Within GGA-PBEsol, the band of the Si-O stretch of OH bonded to Si (3 modes per cell) at the reacting site before the step O-H* + SiMe3(NMe2) → O-SiMe3* + HNMe2 on α-quartz SiO2(0001) with 9.7 geminal silanols per nm² (1.4 nm² cell) (remark: not checked against measurements; less sure, as it couples to atoms that were held; rough, from few k-points) is found to have an infrared intensity per cell, sum of the two in-plane polarizations of 980 km/mol. The band of the antisymmetric C-H stretch of CH3 bonded to N (the higher in wavenumber of 2 such; 2 modes per cell) at the reacting site after the step SiMe3(NMe2) → SiMe3* + NMe2* on GaAs(110), clean surface (supercell cross-section 1.4 nm²) was studied in rev-vdW-DF2 (remark: not checked against measurements; the product may have lower forms), where its integrated IR absorption intensity per cell, polarised along the surface normal equals 4.9 km/mol. Within rev-vdW-DF2, the band of the antisymmetric Ga-N stretch of N bonded to three Ga and Hf (the 2nd highest in wavenumber of 3 such; 2 modes per cell) at the reacting site after the step Hf(NMe2)4 → Hf(NMe2)3* + NMe2* on bare GaN(10-10) (1.0 nm² cell) (remark: not checked against measurements; the product may have lower forms) is found to have an integrated IR absorption intensity per cell, polarised along the surface normal of 7.7 km/mol. The band of the rock of NH2 bonded to Si (one mode per cell) at the reacting site after the step N-H* + SiH3(NiPr2) → N-SiH3* + HNiPr2 on β-Si3N4(0001) with 6.0 NH2 and 6.0 NH per nm² (1.5 nm² cell) was studied in r²SCAN+rVV10 (remark: not checked against measurements; the product may have lower forms), where its integrated IR absorption intensity per cell, polarised along the surface normal equals 0.6 km/mol. Within GGA-PBEsol, the band of the Si-H stretch of SiH bonded to three Rh (one mode per cell) at the reacting site before the step SiH3* → SiH2* + H* (earlier: SiH4 dissociates at its bond to H) on pristine Rh(111) slab (supercell cross-section 1.0 nm²) (remark: not checked against measurements; two H had left the Si atom beforehand, which the equation doesn't show) is found to have an integrated IR absorption intensity per cell, polarised along the surface normal of 29 km/mol. Within GGA-PBEsol, the band of the symmetric C-H stretch of CH3 bonded to Si (one mode per cell) at the reacting site after the step SiH3CH3(g) → SiH2CH3* + H* (at the two atoms of one dimer (bare Si and bare Si)) on pristine Si(001)(2×1) (supercell cross-section 2.4 nm²) (remark: not checked against measurements; the product may have lower forms) is found to have an integrated IR absorption intensity per cell, polarised along the surface normal of 0.1 km/mol. Within GGA-PBEsol, the band of the O-H stretch of OH bonded to two Al (the lower in wavenumber of 2 such; one mode per cell) at the reacting site before the step Ru(chd)(CO)3 → Ru(chd)(CO)2* + CO (chd = 1,3-cyclohexadiene) on hydroxylated α-Al2O3(0001), with 15.3 bridging OH per nm² (1.4 nm² cell) (remark: not checked against measurements; rough, from few k-points) is found to have an infrared intensity per cell, sum of the two in-plane polarizations of 27 km/mol. Within GGA-PBEsol, the band of the C-H stretch of CH3 bonded to N (the lower in wavenumber of 2 such; one mode per cell) at the reacting site after the step SiMe3(NMe2) → SiMe3* + NMe2* on bare monoclinic ZrO2(-111) (1.3 nm² cell) (remark: not checked against measurements; the product may have lower forms; rough, from few k-points) is found to have an infrared intensity per cell, sum of the two in-plane polarizations of 51 km/mol. Within GGA-PBEsol, the band of the wag of NH2 bonded to two Ir (the lower in wavenumber of 2 such; one mode per cell) at the reacting site after the step N2H4 → NH2* + NH2* (N2H4 dissociates at its N-N bond) on pristine Ir(111) slab (supercell cross-section 1.0 nm²) (remark: not checked against measurements; the product may have lower forms) is found to have an integrated IR absorption intensity per cell, polarised along the surface normal of 0.0 km/mol. Within GGA-PBEsol, the band of the Si-O stretch of O bonded to Ga and Si (one mode per cell) at the reacting site before the step O-H* + O-SiH2(NEt2)* → (O)2SiH2* + HNEt2 (earlier: SiH2(NEt2)2 binds at O-H and loses NEt2 as HNEt2) on OH-terminated amorphous InGaZnO₄ (6.9 OH nm⁻²) (supercell cross-section 1.2 nm²) (remark: not checked against measurements; one small patch, and a learned potential made the glass; rough, from few k-points) is found to have an infrared intensity per cell, sum of the two in-plane polarizations of 490 km/mol. Within GGA-PBEsol, the band of the bend of OH bonded to two Hf (the higher in wavenumber of 2 such; 2 modes per cell) at the reacting site before the step O-H* + SiCl4 → O-SiCl3* + HCl on hydroxylated monoclinic HfO2(-111), with 2.3 terminal OH and 2.3 bridging OH per nm² (1.3 nm² cell) (remark: not checked against measurements) is found to have an integrated IR absorption intensity per cell, polarised along the surface normal of 0.7 km/mol. The band of the La-O stretch of O bonded to Hf and two La (mixed with the Hf-Cl stretch of Cl bonded to Hf; one mode per cell) at the reacting site after the step HfCl4 → HfCl3* + Cl* on bare h-La₂O₃(0001) (supercell cross-section 1.2 nm²) was studied in GGA-PBEsol (remark: not checked against measurements; other bonds also changed, which the equation doesn't show; the product may have lower forms; less sure, as it couples to atoms that were held; rough, from few k-points), where its infrared intensity per cell, sum of the two in-plane polarizations equals 50 km/mol.